[r2SCAN+rVV10//rev-vdW-DF2] the reaction CH3OH* → CH3O* + H* on Ru(0001) precovered with 1.9 (Cp) per nm², 1.59 nm² cell (remark: the same calculation in rev-vdW-DF2 missed its lab check on clean surfaces' barriers; any barrier to entering the layer is left out): energy of the transition state relative to the gas-phase reactant = -0.22 eV
[rev-vdW-DF2] reaction MoH2(EtCp)2* → MoH2(cyclo[C(CH2CH2)CHCHCHCH])(EtCp)* + H* on Mo(110) precovered with 9.1 O per nm², cell cross-section 1.75 nm^2 (remark: this method missed its lab check on clean surfaces' barriers): energy of the transition state relative to the gas-phase reactant = -2.56 eV, energy of the transition state less that on the clean surface, both relative to the gas = 1.51 eV